First-principles data

compound	system	theory	remark	Arrhenius activation energy of the reaction from the adsorbed state at 250 °C [eV]	log10 of the surface reaction rate constant relative to the adsorbed state, k in s⁻¹, T = 250 °C	decadic logarithm of the reverse reaction rate constant, k in s⁻¹, at 250 °C	lg of the reactive collision probability at the surface at 250 °C
clean copper (111) surface	reaction [C3H7O]* + HfCp(NMe2)3 → NMe2* + [C3H7O]Hf(C5H5)(NMe2)2 (HfCp(NMe2)3 = (cyclopentadienyl)tris(dimethylamido)hafnium) at a full inhibitor layer of isopropanol (bound by iPrOH → C3H7O* + ½ H2; 3.4 per nm²), less one molecule per cell,, in-plane cell area 1.48 nm², pressure of the gas 10 Pa	transition-state theory on optB88-vdW//r2SCAN+rVV10	not checked against measurements; a lower path may exist; with estimated vibrations	1.68	-6.4	-1.8	-14.2
Si0.5Ge0.5(100)-(2×1) slab with one H adsorbed on each atom of the surface dimers	reaction Ge-H* + Ru(tmm)(CO)3 → Ge-Ru(CO)3(tmm·H)* (Ru(tmm)(CO)3 = tricarbonyl(trimethylenemethane)ruthenium), in-plane cell area 1.22 nm², pressure of the gas 10 Pa	transition-state theory on optB88-vdW//r2SCAN+rVV10	r2SCAN+rVV10 missed its lab check on sticking probabilities; a higher saddle may lie on the way; an unconfirmed saddle; from a constrained structure, not a true saddle; one random arrangement of the alloy	1.36	0.3	-4.2	-12.3
Si(110) surface with each topmost Si atom capped by one hydrogen atom	reaction Si-H* + GeCl4 → Si-Cl* + GeHCl3, in-plane cell area 1.25 nm², pressure of the gas 10 Pa	transition-state theory on HSE06-D3(BJ)//r2SCAN+rVV10	r2SCAN+rVV10 missed its lab check on sticking probabilities	1.73	-4.6	-9.2	-17.3
bare amorphous HfO2 surface	reaction [C4H9S]* + Ru(tmm)(CO)3 → [C4H9S]Ru(tmm)(CO)2* + CO (Ru(tmm)(CO)3 = tricarbonyl(trimethylenemethane)ruthenium) at a full inhibitor layer of butanethiol (bound by BuSH → C4H9S* + H*; 0.8 per nm²), in-plane cell area 1.19 nm², pressure of the gas 10 Pa	transition-state theory on ωB97M-V//r2SCAN+rVV10	not checked against measurements; an unconfirmed saddle; one patch of a glass that a learned potential made; with estimated vibrations	1.72	-3.5	2.1	-9.5